Computed values

Crystal	Case	Functional	Remark	Result
amorphous SiO2 with 4.1×10¹⁴ OH/cm²	(benzene)(1,3-cyclohexadiene)ruthenium adsorbed on a full inhibitor layer of bis(dimethylamino)dimethylsilane (bound by SiMe2(NMe2)2 + H* → SiC4H12N* + C2H7N; 2.1 per nm²), 1.45 nm² surface unit cell	r2SCAN+rVV10	one patch of a glass that a learned potential made; the slab has a lower form	d_min(H_molecule–Si_surface) 2.93 Å; Δz of the precursor's Ru from the undisturbed layer's top heavy atom, positive above it 1.2 Å; net Bader charge on the adsorbed molecule 0.00 e
Si(100)-(2×1) with two H per dimer, one on each dimer atom	tetrakis(dimethylamido)molybdenum adsorbed, 1.18 nm² surface unit cell	r2SCAN+rVV10	an electron probably moves on adsorption	d_min(H_molecule–Si_surface) 3.08 Å